non-polar orthorhombic Pbcn polymorph of HfO2 with 3.12 cat.% Sn and uncompensated vacancies on 1.56% of O sites, stress-free, one quasi-random Hf31SnO63 cell by r²SCAN+rVV10 (remark: not checked against measurements) -> min(apc, bpc, cpc) 4.904 Å, intermediate pseudocubic lattice constant 5.199 Å, longest pseudocubic lattice parameter 5.703 Å